Computed values

Within r2SCAN+rVV10, the reaction Zn-O + HF → Zn-F + H-O of one molecule with one Zn-O bond in vitreous Zn₂SiO₄ (site: 2.05 Å Zn–O bond (typical), attacked Zn CN 4 (O), leaving O with 1 Si and 2 Zn neighbours at 104° and 116° to the bond, molecule present, not yet reacted) (remark: a learned potential made the glass) is found to have a d(Zn–O) between the attacked and leaving atoms of 2.04 Å, an internuclear distance r between the attacked zinc and the fluorine of the attacking molecule of 3.30 Å, a distance of the transferred hydrogen atom from the molecule's fluorine atom of 0.99 Å and a distance of the transferred hydrogen atom from the leaving oxygen atom of 3.41 Å.